First-principles data

When a CsCl-type RuAl bicrystal with Mg-for-Ru substitution at its Σ5 (310)[001] symmetric tilt boundary (solute coverage 1.18 atoms/nm²) is calculated with RPBE (remark: not checked against measurements), the lowest segregation energy relative to the same kind of site in bulk RuAl (negative if bound) is -1.07 eV.